[r2SCAN+rVV10] clean (100)-oriented TiN surface, reaction [C2H3O2]* + MoOF4 → F* + [C2H3O2]MoOF3* at a full inhibitor layer of acetic acid (bound by AcOH → C2H3O2* + ½ H2; 5.6 per nm²), simulation cell cross-section 1.78 nm²: net Bader charge of the reacting Ti atom at the TS = 1.94 e, net Bader charge of the reacting O atom at the TS = -1.25 e, net Bader charge of the reacting Mo atom at the TS = 2.79 e, net Bader charge of the reacting F atom at the TS = -0.65 e